At the r2SCAN level, interstitial hydrogen near the interface of amorphous SiO2 on (-201) β-Ga2O3 (1.5 Å into the amorphous SiO2 from interface 2, bonded to 1 O at charge +1, bonded to 1 Ga at charge -1) (remark: one site in one model; a metastable level in HSE06; the H stays a proton, with its electrons on the stack's own atoms; the same calculation in HSE06 missed its lab check) shows a transition level above valence band of β-Ga2O3 (0/-1) of 1.94 eV.